DFT results

We ran DFT (r2SCAN) on tetragonal Ba2O2Se2Sn (space group I4/mmm, #139) and found that its bulk modulus K is 55 GPa. We ran r2SCAN+U on orthorhombic O5Ti3 (space group Cmc21, #36) and found that its bulk modulus K is 179 GPa. We ran DFT (r2SCAN) on Y6Al3O (space group Cmc21) and found that its bulk modulus K is 59 GPa. When ZrV4Mo5 (space group P4/mmm) is calculated with DFT (r2SCAN), the bulk modulus K is 210 GPa.